## bare W(100) surface, one impact of a neutral 8 eV He atom, incident along the normal, on a line that passes 0.70 Å from W at the top and 1.57 Å from W 1.5 Å below the top, slab at 0 K, depths below the host's highest atom, negative above it
r2SCAN molecular dynamics results
remark: one trajectory, not a mean
projectile depth after 19.9 fs: -1.16 Å
projectile depth after 23.6 fs: -1.40 Å
projectile depth after 30.6 fs: -1.96 Å
projectile depth after 37.5 fs: -2.58 Å
projectile depth after 44.3 fs: -3.22 Å
projectile depth after 51.1 fs: -3.86 Å

## Cl-terminated Si(100)-(2×1) (one Cl per dimer atom), one impact of a neutral 25 eV Ar atom, incident along the normal, on a line that passes 1.91 Å from Si 1.2 Å below the top and 0.14 Å from Si 2.5 Å below the top, slab at 0 K, depths below the host's highest atom, negative above it
r2SCAN molecular dynamics results
remark: the slab is thin for this impact; one trajectory, not a mean
projectile depth after 37.3 fs: -0.66 Å
projectile depth after 43.4 fs: -0.02 Å
projectile depth after 57.3 fs: 1.11 Å
projectile depth after 103.3 fs: 1.72 Å
projectile depth after 269.2 fs: 2.89 Å
projectile depth after 389.2 fs: 3.99 Å